Computed values

Q: What does r2SCAN give for PtAu$_{4}$ (Cmmm)?
A: The plasma frequency ω$_{p}$ is 6.76 eV, the root-mean-square Fermi velocity is 9.40 ×10⁵ m/s, the resistivity–mean free path product (ρλ) is 10.6 ×10⁻¹⁶ Ω m², the smallest intraband plasma frequency is 6.37 eV, the largest principal plasma frequency is 7.46 eV and the resistivity × MFP along the best axis is 7.96 ×10⁻¹⁶ Ω m².

Task: estimate the HSE06 result for CaThV$_{2}$O$_{8}$ (I-4m2).
Answer: theoretical electronic band gap 4.56 eV